Within DFT-r2SCAN, Nb4InC2As in P-6m2 is found to have an interband ε2 at 3 eV of 17 and an interband ε2 at 5 eV of 11.

Within DFT-r2SCAN, HoFe2Ge2 in I4/mmm is found to have an interband ε2 at 3 eV of 10 and an interband ε2 at 5 eV of 9.6.

HfRhPdZn in I-4m2 was studied in DFT-r2SCAN, where its interband ε2 at 0.5 eV equals 17, its interband ε2 at 0.75 eV equals 17, its interband ε2 at 1 eV equals 25, its interband ε2 at 1.25 eV equals 29, its interband ε2 at 1.5 eV equals 23 and its interband ε2 at 2 eV equals 18.

ScRuPtIn in F-43m was studied in DFT-r2SCAN, where its interband ε2 at 3 eV equals 16 and its interband ε2 at 5 eV equals 9.8.

YRe2 in P63/mmc was studied in DFT-r2SCAN, where its interband ε2 at 3 eV equals 17 and its interband ε2 at 5 eV equals 11.

Within DFT-r2SCAN, Sc6Ni2Ag in Immm is found to have an interband ε2 at 3 eV of 11 and an interband ε2 at 5 eV of 5.3.

Ca3Zn2In in Cmmm was studied in DFT-r2SCAN, where its interband ε2 at 0.5 eV equals 43, its interband ε2 at 0.75 eV equals 19, its interband ε2 at 1 eV equals 12, its interband ε2 at 1.25 eV equals 7.5, its interband ε2 at 1.5 eV equals 7.7 and its interband ε2 at 2 eV equals 11.

Bi3In3S8 in R-3m was studied in r²SCAN+rVV10, where its interband ε2 at 3 eV equals 5.3 and its interband ε2 at 5 eV equals 10.

Within DFT-r2SCAN, YRu2 in Fd-3m is found to have an interband ε2 at 0.5 eV of 76, an interband ε2 at 0.75 eV of 65, an interband ε2 at 1 eV of 55, an interband ε2 at 1.25 eV of 48, an interband ε2 at 1.5 eV of 61 and an interband ε2 at 2 eV of 39.

Within DFT-r2SCAN, Sr4PdCu3 in Pmm2 is found to have an interband ε2 at 3 eV of 5.8 and an interband ε2 at 5 eV of 2.4.

ScTiCo in P4/nmm was studied in DFT-r2SCAN, where its interband ε2 at 0.5 eV equals 51, its interband ε2 at 0.75 eV equals 18, its interband ε2 at 1 eV equals 18, its interband ε2 at 1.25 eV equals 22, its interband ε2 at 1.5 eV equals 29 and its interband ε2 at 2 eV equals 17.

Eu3Ga5 in Cmcm was studied in DFT-r2SCAN, where its interband ε2 at 0.5 eV equals 44, its interband ε2 at 0.75 eV equals 39, its interband ε2 at 1 eV equals 26, its interband ε2 at 1.25 eV equals 23, its interband ε2 at 1.5 eV equals 23 and its interband ε2 at 2 eV equals 23.

LaNi2 in P6/mmm was studied in DFT-r2SCAN, where its interband ε2 at 0.5 eV equals 54, its interband ε2 at 0.75 eV equals 36, its interband ε2 at 1 eV equals 31, its interband ε2 at 1.25 eV equals 30, its interband ε2 at 1.5 eV equals 34 and its interband ε2 at 2 eV equals 25.

Within DFT-r2SCAN, Sr2CaZn4Ga3 in P-4m2 is found to have an interband ε2 at 0.5 eV of 65, an interband ε2 at 0.75 eV of 38, an interband ε2 at 1 eV of 23, an interband ε2 at 1.25 eV of 17, an interband ε2 at 1.5 eV of 19 and an interband ε2 at 2 eV of 22.

LaPtAl2Si in I4mm was studied in DFT-r2SCAN, where its interband ε2 at 0.5 eV equals 20, its interband ε2 at 0.75 eV equals 29, its interband ε2 at 1 eV equals 35, its interband ε2 at 1.25 eV equals 33, its interband ε2 at 1.5 eV equals 23 and its interband ε2 at 2 eV equals 22.

Within DFT-r2SCAN, Y4AgGa12 in Im-3m is found to have an interband ε2 at 3 eV of 15 and an interband ε2 at 5 eV of 6.9.